{"compound": "pristine Mo(100) after an uptake of 7.6 F atoms nm⁻²", "system": "recoil ejection of MoF from the surface, MoF kicked as a unit along the outward surface normal, shared ligands included, bound by 9 Mo-Mo, 1 Mo-F and 1 F-Mo bonds, Mo 1.52 Å below the topmost atom, 0.79 nm² supercell, T = 0 K, one 8.575 eV recoil trajectory", "method": "r²SCAN molecular dynamics", "kinetic energy of MoF along the surface normal at t = 15.12 fs [eV]": 6.57, "kinetic energy of MoF along the surface normal at t = 32.21 fs [eV]": 4.32, "kinetic energy of MoF along the surface normal at t = 51.55 fs [eV]": 3.26, "kinetic energy of MoF along the surface normal at t = 74.42 fs [eV]": 2.46, "kinetic energy of MoF along the surface normal at t = 100.57 fs [eV]": 1.85, "kinetic energy of MoF along the surface normal at t = 129.99 fs [eV]": 1.42}